Calculated properties

r2SCAN+D3(BJ) predicts that InGa6Sb7 [Imm2] (+1.5% uniaxial strain along [010]) has a strain energy E_s of 1.803 meV per atom and a uniaxial stress σ (positive in tension) of 1.298 GPa.

PBEsol gives HgZnSSe [R3m] (-3.6% uniaxial strain along [0001]) a strain energy E_s of 7.999 meV per atom and a uniaxial stress σ (positive in tension) of -2.834 GPa.

GFN1-xTB (tight binding) predicts that ordered Sn0.125Ge0.125Si0.75 [Cm, monoclinic] ((010) biaxial strain, ε = +0.8%) has a strain energy E_s of 1.401 meV per atom and a direction-averaged in-plane stress σ_ip (positive for tension) of 1.184 GPa.

PET-MAD-S 1.6 (machine-learned potential) predicts that Ag7In3 [P3m1] (+1.6% uniaxial strain along [0001], other dimensions held) has a strain energy E_s of 1.096 meV per atom and a uniaxial stress σ (positive in tension) of 1.076 GPa.

vdW-DF-cx gives FeSi-type RuSi [P213] (-3% uniaxial strain along [111]) a strain energy E_s of 13.49 meV per atom and a uniaxial stress σ (positive in tension) of -11.15 GPa.

MACE-MPA-0 (machine-learned potential) predicts that CoPdNiSi6 [Imm2] (-1.6% uniaxial strain along [010]) has a strain energy E_s of 0.897 meV per atom and a uniaxial stress σ (positive in tension) of -1.225 GPa.

PBE predicts that a sheet of ordered BiBr1.5I1.5 (+2.4% in-plane uniaxial strain perpendicular to the shortest lattice vector) has a strain energy E_s of 0.966 meV per atom and a 2D uniaxial stress σ (positive in tension) of 0.215 N/m.

PET-OMat-S (machine-learned potential) predicts that PdNi3Ge2Si2 [Pm] (-3% uniaxial strain along [100], other dimensions held) has a strain energy E_s of 8.751 meV per atom and a uniaxial stress σ (positive in tension) of -6.931 GPa.

PBE predicts that O5Ta2 [Cmmm, orthorhombic] (+1.5% axial strain in the [001] direction) has a strain energy E_s of 6.231 meV per atom and a uniaxial stress σ (positive in tension) of 9.802 GPa.

PBE gives Ca4O5Zn [I4/mmm, tetragonal] (+1.6% axial strain in the [001] direction) a strain energy E_s of 1.612 meV per atom and a uniaxial stress σ (positive in tension) of 2.506 GPa.

CHGNet 0.3.0 (machine-learned potential) predicts that ordered Si0.5Ge0.5 [P-6m2, hexagonal] ((10-10) biaxial strain, ε = +0.8%) has a strain energy E_s of 0.692 meV per atom and a direction-averaged in-plane stress σ_ip (positive for tension) of 0.594 GPa.

MACE-MPA-0 (machine-learned potential) gives Co2NiPt [C2/m, monoclinic] ((001)-plane biaxial strain: +3.6%, cell clamped out of plane) a strain energy E_s of 43.65 meV per atom and a direction-averaged in-plane stress σ_ip (positive for tension) of 14.35 GPa.

MACE-MPA-0 (machine-learned potential) gives ordered Sn0.3Si0.7 [R3m, rhombohedral] ((0001) biaxial strain, ε = +0.75%) a strain energy E_s of 1.179 meV per atom and a direction-averaged in-plane stress σ_ip (positive for tension) of 1.010 GPa.

PET-OMat-S (machine-learned potential) predicts that Mn3NPt [R-3m, rhombohedral] ((10-10) biaxial strain, ε = +3%) has a strain energy E_s of 21.20 meV per atom and a direction-averaged in-plane stress σ_ip (positive for tension) of 8.588 GPa.

MACE-MPA-0 (machine-learned potential) gives ordered NiGe0.5Si0.5 [Pmc2_1, orthorhombic] ((001) biaxial strain, ε = -1.2%) a strain energy E_s of 2.136 meV per atom and a direction-averaged in-plane stress σ_ip (positive for tension) of -2.233 GPa.

PBEsol predicts that ordered Sn0.25Ge0.625Si0.125 [Pm, monoclinic] (+1.5% axial strain in the [100] direction) has a strain energy E_s of 1.654 meV per atom and a uniaxial stress σ (positive in tension) of 1.343 GPa.

GFN1-xTB (tight binding) gives CoNi2Si6 [P-3m1, trigonal] ((0001) biaxial strain, ε = -0.5%) a strain energy E_s of 0.412 meV per atom and a direction-averaged in-plane stress σ_ip (positive for tension) of -0.977 GPa.

SevenNet-0 (machine-learned potential) gives GeIn2O7Si [Cm, monoclinic] ((100) biaxial strain, ε = +1.6%) a strain energy E_s of 3.736 meV per atom and a direction-averaged in-plane stress σ_ip (positive for tension) of 2.853 GPa.

EAM (force field) gives CoCu2NiTi4 [P4mm, tetragonal] ((110) biaxial strain, ε = +1.2%) a strain energy E_s of 2.782 meV per atom and a direction-averaged in-plane stress σ_ip (positive for tension) of 2.483 GPa.

PET-MAD-S 1.6 (machine-learned potential) predicts that NbO6Sr2Ti [P4/mmm, tetragonal] (+2.4% strain along the [110] axis, no transverse cell relaxation) has a strain energy E_s of 6.611 meV per atom and a uniaxial stress σ (positive in tension) of 6.894 GPa.

PBEsol predicts that BaCdSb2 [I4/mmm, tetragonal] ((001) biaxial strain, ε = -3%) has a strain energy E_s of 17.41 meV per atom and a direction-averaged in-plane stress σ_ip (positive for tension) of -3.136 GPa.

CHGNet 0.3.0 (machine-learned potential) predicts that CsCdBr3 [P63/mmc] (+5.4% shear strain between [11-20] and [1-100]) has a strain energy E_s of 1.241 meV per atom and a shear stress of 0.211 GPa.

PET-MAD-S 1.6 (machine-learned potential) predicts that spinel Ge3N4 ((001) biaxial strain, ε = +1.5%) has a strain energy E_s of 5.254 meV per atom and a direction-averaged in-plane stress σ_ip (positive for tension) of 5.594 GPa.

MACE-MPA-0 (machine-learned potential) predicts that a sheet of Ge2S5SbSc (+1.5% in-plane biaxial strain) has a strain energy E_s of 2.787 meV per atom and an average in-plane stress σ_2D (+ tensile, − compressive) of 2.054 N/m.